Calculated properties

Task: estimate the DFT-r2SCAN result for La4Y2O9 (C2/m).
Answer: electron band mass 1.27 mₑ

Task: estimate the DFT-PBEsol result for SnGeSi2O8 (Cmm2) (-3% biaxial strain in the (001) plane).
Answer: electron band mass 0.33 mₑ

Q: What does MS2 give for WMoO4 (P-6m2, #187) (-3% biaxial strain in the (0001) plane, other dimensions held)?
A: The electron band mass is 0.65 mₑ.

Q: What does rev-vdW-DF2 give for PbZnSSe (P63mc)?
A: The electron band mass is 0.29 mₑ.

Task: estimate the DFT (LDA) result for GaAl3P3As (R3m) (+3% uniaxial strain along [0001]).
Answer: electron band mass 0.33 mₑ

Q: What does DFT-r2SCAN give for NaNbO3 (Pm-3m) (remark: doubtful)?
A: The electron band mass is 0.42 mₑ.

Task: estimate the DFT-r2SCAN result for a 2D sheet of HfZrSe4 (+3% uniaxial strain along a shortest lattice vector).
Answer: electron band mass 0.37 mₑ

Task: estimate the vdW-DF-cx result for vacancy-ordered double perovskite Cs2SnCl6 (+2.4% biaxial strain in the (001) plane).
Answer: electron band mass 0.57 mₑ

Q: What does DFT-PBEsol give for Pb2ZrSnO6 (Pmm2, #25) (on the lattice of Pb2TiSnO6)?
A: The electron band mass is 0.32 mₑ.

Q: What does DFT-PBE give for Al2InGaO6 (R3, #146) (+2% biaxial strain in the (0001) plane, other dimensions held)?
A: The electron band mass is 0.27 mₑ.

Q: What does GFN1-xTB (tight binding) give for h-BN (P63/mmc) (at 1.5 GPa)?
A: The electron band mass is 0.59 mₑ.

Q: What does DFT-PBE give for InAlZnO4 (R3m, #160)?
A: The electron band mass is 0.25 mₑ.